| Crystal | Symmetry | System | Theory | Calculated band gap [eV] |
|---|---|---|---|---|
| TaWMo2(010) | Immm, No. 71 | 6.7 Å slab | DFT-HSE06 | 0.0 |
| GdNiAl(10-10) | P-62m, No. 189 | 5.9 Å slab | DFT-HSE06 | 0.0 |
| Sr3As2 | P-3m1 | (0001) surface, 13.5 Å film | DFT-PBEsol | 1.0 |
| MgSbSe2I(100) | C2/m, No. 12 | 13.2 Å slab | HSEsol | 1.5 |
| Pb4SSeTe2(010) | C2/m, No. 12 | 11.0 Å slab | DFT-HSE06 | 0.7 |
| Y2GaTe(001) | Cmcm, No. 63 | 8.2 Å slab | DFT-PBEsol | 0.0 |
| SrZn2Sn2 | P21/m | - | DFT (LDA) | 0.0 |
| TaMoO4 | Cmmm, No. 65 | - | BEEF-vdW | 0.0 |
| Ni2AsSe2 | P63/mmc, No. 194 | - | r2SCAN+D3(BJ) | 0.0 |
| Pb3Sn3S2Se4 | P-3m1, No. 164 | - | DFT (LDA) | 0.0 |
| RhAu4(100) | I4/m, No. 87 | 9.5 Å slab | DFT-PBEsol | 0.0 |
| Mg6Y2Zr | P6/mmm, No. 191 | - | HSE12s | 0.0 |